DFT results

Compound, System, Theory, Remark, Result
cubic diamond (carbon), "substitutional Sn dopant next to a substitutional Mg dopant (SnC–MgC), charge +1, spin 1/2, about Cs symmetry", r2SCAN on HSE06 geometries, -, total spin-up minus spin-down population of the C atoms 0.98 electrons; total spin-up minus spin-down population of the Mg atoms 0.01 electrons; total spin-up minus spin-down population of the Sn atoms 0.01 electrons
"hydroxylated hexagonal La2O3(0001), with 10.0 OH per nm²", "C atom (in C2H5Al; bonded to 3 H and C) of the adsorbed product of the step O-H* + O-AlEt2* → (O)2AlEt* + C2H6 (earlier: AlEt3 monomer binds at O-H and loses Et as C2H6), coverage 0.83 per nm²", HSE06 ΔSCF on r2SCAN+rVV10 geometries, "not checked against measurements; one of several forms of this termination; the surface is metastable, as it has a lower form; the product may have lower forms; a little less sure, as it converged slowly", carbon 1s core-electron binding energy shift (ΔCEBE) relative to the C site bonded to 3 H and one C in gaseous Al(C2H5)3 -1.70 eV